HISS predicts that the (010) surface of Lu2Si2O7 in P21/c (5.3 Å film) has an EA of 2.20 eV.
HSE06 gives the (010) surface of ZnWO4 in P21/c (4.7 Å film) (remark: doubtful: the cells may differ in a second way, such as a distortion that only some of them made, so their differences needn't come from the stated change) a calculated energy gap of 4.48 eV.